Computed values

formula  case  functional  remark  W site-projected magnetic moment inside the PAW augmentation sphere, defect charge -3 [μB]
monoclinic hafnium oxide  tungsten incorporated on the hafnium sublattice (WHf)  DFT-r2SCAN  the spin is unsure  0.78